Simulation summary

According to PBEsol+SOC, Pd6 Sc4 Ti1 V1 (#12) (remark: doubtful: it includes the strain energy of another functional's geometry) has a ΔE_mix vs. Cmmm Sc2TiPd3 and Cmmm Sc2VPd3 of -6.330 meV per atom.
According to hybrid DFT (HSE06), lithium metathioborate (#122) has a theoretical minimum vertical band gap of 3.397 eV and a hole effective mass (harmonic mean over directions) of 0.474 m0.